DFT results

At the r²SCAN level, rhombohedral InLaPt₂ [R3̄m, No. 166] shows an electrons per atom (filled shells, In 5s) of 1.2, a band centre from the Fermi level (filled shells, In 5s) of -6.45 eV, an electrons per atom (filled shells, In 5p) of 2.0 and a band centre from the Fermi level (filled shells, In 5p) of -3.44 eV.
According to r2SCAN+rVV10, monoclinic C₁₈H₁₅ClO₄ [P2₁, No. 4] has an electrons per atom (filled shells, Cl 3p) of 5.1 and a band centre from the valence band top (filled shells, Cl 3p) of -3.36 eV.